Relaxed structures from a DFT study of an N vacancy near the interface of SiO2 on GaN(1-100)

They can include metastable forms and reference structures, such as a clean host or a free molecule. Learned potentials proposed many of the starting structures, and made any amorphous part.

A periodic cell (Ga160H8N159O140Si70, net moment 1 μB), relaxed in HSE06:
537
Lattice="12.7344 10.3688 0 -12.7344 10.3688 0 -0.7418 0.9081 25.2844" pbc="T T T"
N -1.842 15.08 0.418
N -1.863 4.694 0.531
Ga -1.841 2.717 0.631
N 4.568 4.837 0.619
Ga 1.39 8.048 0.605
N 10.85 9.886 0.636
N -11.275 10.023 0.601
N 1.454 10.04 0.602
Ga -1.834 13.106 0.602
N 4.572 15.193 0.633
Ga 1.387 18.404 0.617
Ga 1.395 2.786 0.677
N -5.029 4.612 0.735
N 1.381 4.742 0.675
Ga -1.806 7.934 0.666
Ga -5.003 8.018 0.699
Ga 7.734 8.009 0.697
N -1.894 9.893 0.676
Ga 1.399 13.165 0.689
N -5.023 14.98 0.695
N 1.391 15.117 0.674
Ga -1.809 18.303 0.658
Ga -8.193 8.042 0.782
Ga 4.548 8.054 0.801
N -8.12 10.002 0.815
N 4.617 10.009 0.832
Ga -8.149 13.247 0.793
Ga 4.59 13.24 0.807
N -5.044 9.987 0.904
N 7.692 9.974 0.911
Ga -5.011 13.066 0.937
Ga 7.726 13.061 0.951
Ga -0.218 0.232 1.494
Ga -0.251 5.427 1.508
Ga -0.22 10.613 1.504
Ga -3.401 15.733 1.544
Ga -0.256 15.794 1.475
N -0.224 2.18 1.581
Ga -3.418 5.368 1.601
Ga 6.164 5.423 1.646
Ga 2.962 5.478 1.587
N -3.403 7.316 1.634
N -0.184 7.381 1.594
N -0.228 12.563 1.576
Ga 2.965 15.845 1.592
N -3.397 17.68 1.629
N -0.193 17.745 1.593
Ga -6.579 5.426 1.663
N -6.587 7.369 1.679
N 2.917 7.42 1.665
N 6.155 7.365 1.681
Ga -9.751 10.647 1.683
Ga -3.402 10.588 1.731
Ga 9.342 10.573 1.721
Ga 2.981 10.651 1.69
N -3.34 12.532 1.724
N 9.391 12.516 1.744
N -9.759 12.599 1.674
N 2.976 12.601 1.684
N 2.92 17.785 1.671
Ga -6.599 10.635 1.827
Ga 6.144 10.633 1.837
N -6.632 12.575 1.825
N 6.108 12.571 1.838
Ga -0.226 2.823 3.42
N -0.231 4.786 3.371
N 2.968 4.812 3.427
Ga -0.206 8.015 3.426
N -0.212 9.979 3.377
Ga -0.229 13.198 3.415
N -3.394 15.149 3.416
N -0.236 15.16 3.351
N 2.966 15.182 3.433
Ga -0.21 18.378 3.426
N -0.213 20.341 3.372
Ga -3.372 2.82 3.534
Ga 2.961 2.856 3.494
N -3.4 4.773 3.453
Ga -9.795 8.027 3.497
Ga -6.587 8.005 3.516
Ga -3.396 7.981 3.467
Ga 2.94 8.027 3.493
Ga 6.156 7.999 3.516
Ga 9.344 7.971 3.467
N -3.395 9.937 3.528
N 9.347 9.929 3.524
N -9.773 9.984 3.491
N 2.962 9.985 3.495
Ga -3.373 13.198 3.518
Ga 2.963 13.226 3.501
N -6.587 15.172 3.486
N 6.144 15.173 3.501
N 6.146 9.948 3.607
N -6.595 9.954 3.601
Ga -6.594 13.224 3.599
Ga 6.144 13.223 3.608
Ga 1.355 5.434 4.341
Ga -1.797 15.794 4.344
Ga 1.347 15.803 4.336
N -1.776 2.182 4.412
N 1.355 2.208 4.376
Ga -4.98 5.429 4.403
Ga -1.794 5.424 4.355
Ga 4.543 5.446 4.395
N -8.2 7.393 4.423
N -4.985 7.373 4.417
N -1.789 7.374 4.374
N 1.355 7.385 4.401
N 4.54 7.39 4.409
N 7.757 7.37 4.419
Ga -11.386 10.621 4.363
Ga -4.977 10.605 4.449
Ga -1.781 10.602 4.375
Ga 1.35 10.625 4.366
Ga 4.538 10.62 4.449
Ga 10.957 10.593 4.377
N -4.97 12.564 4.442
N -1.781 12.559 4.403
N 1.353 12.582 4.374
Ga -4.975 15.795 4.388
Ga 4.539 15.817 4.4
N -1.784 17.743 4.387
N 1.352 17.754 4.406
Ga -8.201 10.622 4.45
Ga 7.764 10.597 4.451
N -8.205 12.576 4.451
N 4.533 12.576 4.454
N 7.766 12.557 4.453
Ga -1.798 2.833 6.236
Ga 1.361 2.841 6.213
N -4.981 4.791 6.239
N -1.803 4.789 6.202
N 1.367 4.796 6.189
N 4.554 4.802 6.233
Ga -1.797 8.02 6.212
Ga 1.371 8.027 6.234
Ga 4.549 8.025 6.248
N -11.371 9.98 6.203
N -1.796 9.974 6.211
N 1.364 9.985 6.204
N 10.943 9.969 6.219
Ga -1.803 13.21 6.228
Ga 1.359 13.215 6.211
N -4.984 15.164 6.229
N -1.807 15.166 6.195
N 1.359 15.171 6.187
N 4.554 15.173 6.236
Ga -1.789 18.384 6.23
Ga 1.365 18.394 6.24
Ga -8.192 8.027 6.263
Ga -4.987 8.022 6.253
Ga 7.749 8.015 6.258
N -8.193 9.976 6.266
N -4.986 9.972 6.269
N 4.547 9.976 6.26
N 7.752 9.967 6.273
Ga -8.189 13.219 6.267
Ga -4.978 13.211 6.265
Ga 4.551 13.218 6.267
Ga 7.76 13.205 6.273
N -0.217 2.196 7.148
Ga -3.382 5.433 7.145
Ga -0.215 5.434 7.129
Ga 2.95 5.444 7.137
N -3.383 7.384 7.145
Ga -3.38 10.618 7.147
Ga -0.217 10.621 7.137
Ga 2.951 10.623 7.142
N -9.789 12.572 7.143
N -0.222 12.577 7.14
N 2.95 12.579 7.134
Ga -3.389 15.8 7.149
Ga -0.225 15.808 7.137
Ga 2.945 15.812 7.13
Ga 6.156 15.807 7.145
Ga -0.211 20.978 7.145
Ga 6.154 5.438 7.152
N -6.591 7.388 7.17
N -0.217 7.384 7.151
N 2.961 7.394 7.165
N 6.141 7.389 7.169
Ga -9.792 10.619 7.15
Ga -6.59 10.619 7.155
Ga 6.144 10.612 7.16
Ga 9.354 10.609 7.151
N -6.581 12.576 7.159
N -3.387 12.575 7.171
N 6.158 12.572 7.165
N 9.351 12.567 7.18
N -3.378 17.751 7.154
N -0.206 17.759 7.19
N 2.947 17.764 7.19
Ga -0.224 2.836 8.971
N -3.38 4.792 8.992
N -0.215 4.79 8.971
N 2.947 4.802 8.971
Ga -6.591 8.033 9.008
Ga -3.366 8.037 8.981
Ga -0.215 8.028 8.987
Ga 2.969 8.047 9.016
Ga 6.125 8.024 9.015
N -9.782 9.979 8.975
N -6.592 9.979 8.976
N -3.389 9.992 8.977
N -0.219 9.985 8.962
N 2.963 9.993 8.963
N 6.137 9.977 8.983
N 9.338 9.979 8.981
Ga -9.779 13.218 8.965
Ga -6.58 13.226 8.987
Ga -3.401 13.221 9.009
Ga -0.232 13.231 8.963
Ga 2.968 13.224 8.955
Ga 6.162 13.213 8.992
Ga 9.34 13.208 9.016
N -6.581 15.178 8.992
N -3.396 15.17 8.991
N -0.23 15.185 8.98
N 2.957 15.181 8.963
N 6.167 15.17 8.986
Ga -3.382 18.391 8.985
Ga -0.189 18.391 9.043
Ga 2.95 18.404 9.042
N -0.209 20.34 8.976
N 1.369 12.593 9.828
N -1.803 2.194 9.925
N 1.363 2.184 9.86
Ga -4.975 5.429 9.891
Ga -1.78 5.439 9.899
Ga 1.364 5.475 9.897
Ga 4.542 5.457 9.89
N -4.965 7.378 9.876
N -1.806 7.381 9.926
N 1.395 7.409 9.913
N 7.75 7.373 9.865
Ga -11.358 10.586 9.917
Ga -8.189 10.61 9.889
Ga -4.999 10.645 9.861
Ga -1.791 10.639 9.897
Ga 1.376 10.635 9.877
Ga 4.541 10.599 9.914
Ga 7.726 10.628 9.874
Ga 10.936 10.601 9.885
N -8.175 12.567 9.862
N -5.003 12.599 9.941
N -1.807 12.601 9.918
N 4.567 12.567 9.868
Ga -4.982 15.789 9.934
Ga -1.817 15.797 9.94
Ga 1.365 15.836 9.893
Ga 4.555 15.822 9.867
N -1.791 17.749 9.937
N -8.19 7.401 9.964
N 4.534 7.407 9.991
N 7.74 12.594 9.958
N 1.394 17.779 10.058
Ga 1.376 2.865 11.64
Ga 1.387 13.264 11.615
N 1.346 4.847 11.723
N 4.535 4.808 11.69
Ga 7.741 8.037 11.657
Ga -4.925 8.084 11.656
Ga 1.008 8.128 11.739
N -11.347 9.923 11.732
N 10.93 9.945 11.697
N -8.203 9.97 11.7
N -5.014 10.01 11.666
N -1.801 10.029 11.716
N 1.396 10.022 11.678
N 4.528 9.967 11.734
N 7.706 9.987 11.673
Ga -8.189 13.23 11.664
Ga 4.562 13.222 11.669
N 1.368 15.233 11.706
N 4.581 15.186 11.672
Ga -1.797 2.804 11.761
N -4.927 4.804 11.789
N -1.803 4.761 11.768
Ga -8.162 8.042 11.818
Ga -1.553 8.081 11.8
Ga -5.031 13.227 11.802
Ga 7.72 13.205 11.819
Ga -1.794 13.251 11.756
N -4.969 15.165 11.793
N -1.842 15.201 11.796
Ga -1.794 18.365 11.763
Ga 4.516 8.022 11.889
Ga 1.406 18.375 11.992
Ga -3.338 5.592 12.502
N -9.787 12.583 12.508
N 2.957 12.617 12.507
N -0.175 2.1 12.607
N 6.233 7.342 12.636
N -6.475 7.358 12.578
Ga -6.611 10.568 12.645
Ga -3.404 10.633 12.569
Ga 9.315 10.568 12.576
N 9.338 12.51 12.642
N -3.402 12.563 12.623
N -0.158 12.611 12.576
Ga 2.989 15.798 12.634
Ga 6.148 15.778 12.644
N -3.43 17.801 12.645
Ga -0.209 20.877 12.639
Ga 2.967 5.45 12.7
N -3.322 7.497 12.707
Ga 6.12 10.546 12.677
Ga -9.775 10.605 12.694
Ga -0.185 10.598 12.737
Ga 2.935 10.61 12.694
N -6.646 12.522 12.718
N 6.109 12.528 12.744
Ga -0.218 15.748 12.74
Ga -6.612 15.76 12.659
Ga -0.195 5.223 12.809
Ga -3.413 15.821 12.808
N -0.246 17.704 12.899
N 3.092 17.757 13.077
N 3.163 7.331 13.173
H 9.376 12.746 13.632
H -3.376 12.838 13.604
O -0.761 6.711 13.718
Si 2.909 13.254 14.142
O 2.928 14.839 14.136
O 2.805 4.406 14.157
Si -6.417 7.987 14.22
O 6.103 9.543 14.202
O -6.7 9.552 14.161
O 9.174 9.782 14.182
O -3.62 9.859 14.178
H -9.829 10.239 14.169
H 2.836 10.308 14.184
Si -9.849 13.195 14.157
Si 0.048 13.171 14.218
O -6.757 14.778 14.184
O 6.054 14.808 14.176
Si -3.523 18.556 14.25
O -0.245 20 14.237
Si 0.047 2.61 14.267
O -0.178 4.175 14.297
Si 6.365 7.967 14.286
Si -3.571 8.284 14.328
Si -6.974 13.208 14.33
Si 5.773 13.246 14.344
O -0.192 14.751 14.263
Si -0.595 18.465 14.499
O -3.329 15.407 14.589
O 1.531 2.17 14.766
O -8.458 12.717 14.809
O 1.518 12.72 14.767
O 4.289 12.754 14.809
O -7.566 7.072 14.894
Si 3.644 7.45 14.892
O -4.97 7.636 14.857
O 7.835 7.618 14.901
Si 3.596 17.864 14.863
O -2.133 18.12 14.922
O 5.238 7.081 15.031
O -1.044 12.3 15.037
O -1.079 1.821 15.118
O -2.55 5.375 15.187
Si -1.455 6.619 15.162
O -2.38 7.928 15.336
O -6.056 12.526 15.442
O 6.665 12.627 15.509
O -9.05 8.907 15.7
O 3.678 8.903 15.663
O 2.782 16.837 15.801
O 0.152 17.848 15.778
O 2.799 6.464 15.878
Si -3.402 15.077 16.158
O -4.501 4.099 16.369
O -0.421 6.59 16.361
Si -3.019 4.654 16.587
Si -1.374 12.669 16.571
O -2.376 13.896 16.551
O -4.846 14.493 16.559
Si -1.218 2.076 16.702
Si 7.441 13.13 16.813
O -2.059 3.424 16.915
Si -5.488 13.062 16.852
O 8.377 11.862 17.065
O -4.541 11.831 17.235
O 0.24 2.324 17.316
Si -8.829 9.105 17.311
Si 3.892 9.143 17.257
O -1.986 11.387 17.337
O 0.002 13.122 17.277
O -3.118 16.232 17.25
Si 2.719 16.764 17.43
Si 0.062 18.017 17.396
Si 2.833 6.382 17.508
O 0.468 8.888 17.451
O 10.822 11.219 17.477
O 2.75 10.239 17.622
Si 0.057 7.341 17.705
O -9.917 10.233 17.717
O 0.386 19.579 17.677
O -2.949 5.694 17.79
O -9.095 7.628 17.939
O 1.195 16.982 17.918
O 3.666 7.693 17.964
O -7.441 9.558 18.037
O 5.275 9.64 17.956
O 3.51 5.051 18.127
O 1.345 6.472 18.141
O -6.5 13.325 18.068
O 3.283 15.397 18.064
Si -3.355 11.411 18.202
Si 9.383 11.386 18.201
O 6.629 13.486 18.151
O -1.304 17.719 18.18
Si 1.384 9.848 18.389
Si -11.241 9.928 18.594
Si -2.641 16.927 18.618
O -1.144 7.329 18.772
O -3.65 9.973 18.82
O 8.907 10.011 18.804
Si 0.453 12.757 18.782
Si 0.552 2.376 18.901
O 0.622 11.159 18.886
O 1.675 3.463 19.107
Si -2.503 6.526 19.093
O 1.806 13.501 19.123
O -3.848 17.867 19.133
Si 3.126 4.048 19.349
O -11.736 11.262 19.335
O -3.226 12.565 19.331
O 9.457 12.553 19.326
O 4.357 13.295 19.28
Si 3.143 14.337 19.283
O -3.752 7.47 19.439
Si 5.615 9.877 19.547
Si -6.992 12.931 19.544
Si 5.907 12.969 19.503
O -8.574 13.201 19.502
O 1.804 8.954 19.649
Si -7.106 9.842 19.624
O -0.737 2.853 19.733
O 6.122 11.398 19.708
O 1.893 19.212 19.694
O -6.696 11.384 19.831
O -0.68 13.267 19.797
Si -4.166 8.938 19.94
Si 8.489 8.876 19.852
O -2.288 16.011 19.931
O -5.783 9.007 20.087
O 6.873 8.962 20.059
O -2.152 5.58 20.346
Si -2.079 2.29 20.415
O 4.262 9.689 20.443
Si -2.064 12.767 20.442
O -8.422 9.573 20.552
O -6.28 13.766 20.742
O 3.118 15.046 20.731
O 3.076 4.791 20.77
Si 2.918 8.827 20.799
O 6.486 13.673 20.846
O 3.44 7.331 20.942
Si -9.778 8.725 20.883
O 10.956 11.151 20.861
O -1.787 11.316 21.049
O 3.452 17.588 20.996
O 5.492 5.781 21.211
O 9.39 9.067 21.207
O -4.547 15.698 21.162
O 5.525 16.055 21.218
O -4.488 5.168 21.324
O -3.343 9.219 21.313
Si -2.944 15.47 21.319
Si 3.903 5.93 21.518
O -2.587 13.897 21.459
Si -6.016 15.142 21.542
Si 3.93 16.177 21.525
O -2.567 3.308 21.563
Si -2.909 4.89 21.582
Si 6.736 15.056 21.634
O -0.685 8.99 21.807
O -0.699 19.283 21.821
Si -2.033 20.221 21.783
Si -2.002 9.948 21.863
O 2.058 9.194 22.104
O -10.685 9.105 22.153
O -2.376 16.147 22.712
Si 0.595 9.305 22.788
Si 0.574 19.614 22.807
O -2.357 5.511 22.987
O 3.49 5.809 23.09
O -12.424 10.832 23.125
O 0.323 10.889 23.111
O 3.537 16.076 23.107
O -6.012 15.045 23.166
O 10.506 10.465 23.259
O 6.672 15.031 23.253
O -2.174 10.415 23.392
O -4.516 11.046 23.838
O 8.202 11.029 23.832
O -10.11 11.254 23.838
O -7.308 11.071 23.887
O 5.423 11.065 23.896
O 2.626 11.263 23.857
O -4.46 16.976 23.949
O -4.453 6.589 23.989
O -7.101 6.828 24.15
O 5.633 6.811 24.122
O 0.584 8.447 24.149
Si -2.856 16.842 24.105
Si -2.861 6.409 24.234
Si -5.829 16.222 24.249
O 0.552 18.765 24.175
Si -5.836 5.862 24.299
Si -2.992 11.408 24.322
Si 9.733 11.406 24.281
Si -11.645 11.636 24.259
Si 1.093 11.664 24.267
O -2.674 2.602 24.394
O 0.769 2.827 24.364
Si 4.042 6.625 24.359
O -2.276 7.871 24.414
O -2.65 12.97 24.382
O 0.787 13.226 24.371
Si 4.043 16.955 24.361
O -2.304 18.305 24.371
O -9.277 8.056 24.511
O 3.489 8.104 24.516
H -5.688 8.735 24.468
H 7.036 8.725 24.467
Si -5.876 11.536 24.546
Si -8.709 11.666 24.494
Si 4.029 11.666 24.509
O -8.669 13.258 24.539
Si 6.855 11.522 24.557
O 4.081 13.258 24.552
O -5.793 13.107 24.661
O 6.958 13.09 24.683
H 0.658 5.995 24.997
H 0.678 16.366 24.995
